Computed values

Task: estimate the r2SCAN result for Sc₂PtSn (Fm3̄m).
Answer: bulk modulus 107 GPa